Computed values

NaLiBe2Sb2 (space group P4mm); PBEsol+D3(BJ) (remark: doubtful: it includes the strain energy of another functional's geometry); enthalpy of mixing ΔH_mix from the P4/nmm end members NaBeSb and LiBeSb 34.43 meV per atom